compound	symmetry	case	theory	remark	result
γ′-Ni3Al	Pm-3m	Co substituting for Al, 1 in 8	SevenNet-l3i5 (machine-learned potential)	-	energy of substitution 2.06 eV
HfGa2-type TiAl2	-	Ta_Ti center, 1/8 substitution	DFT-LDA	doubtful: it includes the strain energy of another functional's geometry	energy of substitution 0.56 eV
hafnium aluminum silicide (Hf2AlSi2)	#71	(100) surface plane, 3.8 Å thick layer	DFT-LDA	doubtful: the cells may differ in a second way, such as a distortion that only some of them made, so their differences needn't come from the stated change	N(E) within ~0.2 eV of E_F 0.736 states/eV per atom
ZrPtNi4	F-43m	-	HSE	-	calculated E_gap 0.00 eV
CaPtIn5	P4/mmm	Co substituting for Pt, 1 in 4	GGA-PBEsol	-	N(E) within ~0.4 eV of E_F 0.360 states/eV per atom
Hf3Zr4TiN8	Cm	neutral Hf vacancy (site 3 of 3), 48-atom cell	r²SCAN	-	N(E) within ~0.4 eV of E_F 0.293 states/eV per atom
cubic perovskite strontium metasilicate	-	Cd_Si center, 1/8 substitution	r²SCAN	-	total spin magnetic moment of the cell 2 μB; largest atomic spin magnetic moment 0.440 μB
Cd4HgS2Te2Se	#8	-	Stillinger-Weber (force field)	-	transverse acoustic velocity v_T in polycrystalline form 2.062 km s⁻¹; Debye characteristic temperature from elastic data 223.2 K
cesium palladium antimonide (Cs2PdSb2)	#63	(010) surface plane, 22.6 Å thick layer	LAK	-	E_vac − E_VBM 2.36 eV
indium selenide (In3Se)	#166	(10-10) surface plane, 5.7 Å thick layer	r²SCAN	-	surface energy 0.41 J/m2
hafnium indium nitride (Hf2InN)	#160	(11-20) surface plane, 9.6 Å thick layer	HSE	doubtful: it includes the strain energy of another functional's geometry	surface energy 1.81 J/m2
InGa3AsSb3	Cm	(010) surface, 13.8 Å film	HSE	doubtful: it includes the strain energy of another functional's geometry	surface energy 0.32 J/m2
yttrium silver sulfide (YAgS2)	#10	(100) surface plane, 6.5 Å thick layer	DFT-LDA	doubtful: it includes the strain energy of another functional's geometry	surface energy 0.48 J/m2
intermetallic RuCo4Cu4	#139	-	PET-OMat-S (machine-learned potential)	-	atomic volume 11.7 Å3/atom
cesium rhodium oxide (Cs4RhO4)	#12	(010) surface plane, 13.2 Å thick layer	r2SCAN+D3(BJ)-ATM	-	E_vac − E_VBM 3.49 eV
scandium palladium germanide (Sc2Pd2Ge3)	#11	Ge_Pd^0 center, 28-atom supercell, elemental reference states	HSE	doubtful: it includes the strain energy of another functional's geometry	E_form 2.12 eV